| crystal | symmetry | case | theory | remark | result |
|---|---|---|---|---|---|
| (0001)-oriented hexagonal BaAg₂ surface | No. 191 | terminated by 2 Ag, with Ba beneath | r²SCAN | - | E_vac − E_F 4.22 eV |
| (110)-oriented tetragonal GeVO₄ surface | No. 109 | terminated by 2 O, with GeV beneath | r2SCAN+U | - | specific surface energy 1.18 J m-2 |
| monoclinic LaCoC₂ | No. 9 | neutral missing carbon atom (VC), under C-rich growth conditions, 4a site at x = 0.48, y = 0.08, z = 0.92 | r²SCAN | - | defect formation enthalpy ΔH_f 1.90 eV |
| CuAlSeS | I212121 | N on S's site | DD-RSH-CAM | further charges may be stable | acceptor ionization energy (0/−1) 1.46 eV; (0/−1) defect level below the bottom of the conduction band 1.89 eV |
| monoclinic InGa₃N₄ | No. 8 | - | r2SCAN with HSE06 band edges | - | p-type pinning level above the valence band edge 0.41 eV; depth of the n-type pinning level below E_C -1.43 eV |
| hexagonal La(OH)₃ | - | - | r²SCAN | - | volume 10.2 Å3/atom |
| orthorhombic GeAs₂ | No. 55 | neutral missing germanium atom (VGe), 4g site at (0.08, 0.14, 0), under Ge-rich conditions | r2SCAN+rVV10 | ends as As on Ge's site beside a vacancy of As | defect formation enthalpy ΔH_f 1.57 eV |
| (110)-oriented tetragonal Dy₂Pd₂In surface | No. 127 | terminated by a half layer of Dy, with 2 In beneath | r²SCAN | - | E_vac − E_F 3.83 eV |
| monoclinic Ga₂Se₅ | No. 12 | - | r2SCAN+rVV10 | - | layer height h from lowest to highest nucleus 3.52 Å; center-to-center distance between adjacent layers in the bulk 6.18 Å; closest interlayer contact distance 3.71 Å |
| LaZnIn5 | P4/mmm | (100) surface, ending in LaZnIn2 over 3 In | r²SCAN | - | E_vac − E_F 3.57 eV |
| (001)-oriented orthorhombic YAsS surface | No. 62 | YAsS-terminated, with YAsS beneath | r²SCAN | - | tensile surface stress τ averaged over in-plane directions 0.4 N/m |
| (010)-oriented orthorhombic TaNiS₅ surface | No. 63 | S-terminated, with 4 S beneath | r2SCAN+rVV10 | - | outward relaxation of surface S atoms relative to the slab center 0.00 Å |
| trigonal CsTa₃O₆(SeO₃)₂ | No. 164 | missing oxygen atom (VO), 6i, frac. coords. 0.49 0.51 0.82, growth conditions minimizing the defect's E_form | r2SCAN with HSE06 band edges | further charges may be stable | formation energy at the VBM for charge state +2 -3.44 eV; formation energy at the VBM for charge state +1 -0.77 eV; formation energy at the VBM for charge state 0 1.71 eV |
| (010)-oriented orthorhombic Nb₃B₃C surface | No. 63 | NbC-terminated, with NbC beneath | r²SCAN | - | E_vac − E_F 3.15 eV |
| tetragonal Na₅Pr₄Si₄O₁₆F | No. 82 | fluorine-on-oxygen antisite defect (FO), at (x, y, z) = (0.2, 0.77, 0.05), Wyckoff 8g | r2SCAN with HSE06 band edges | - | luminescence band width at room temperature for capture of a hole by the defect with charge -1 0.82 eV |
| (101̄)-oriented monoclinic KMnF₄·H₂O surface | No. 15 | H-terminated, with HO beneath | r2SCAN+U | - | outward relaxation of surface H atoms relative to the slab center -0.04 Å |